Crystal & Method & Remark & Bond dissociation enthalpy at 298 K [kJ/mol] & Reaction entropy at 298 K and 1 bar [J/(mol K)] \\
\hline
gas-phase reaction SiF4(PMe3) → SiF4 + PMe3 & PBE0-D3(BJ) & not checked against measurements & 29.4 & 147 \\
gas-phase reaction Mo(CO)5(PMe3) → Mo(CO)5 + PMe3 & PBE0-D3(BJ) & this method missed its lab check & 200.7 & 153 \\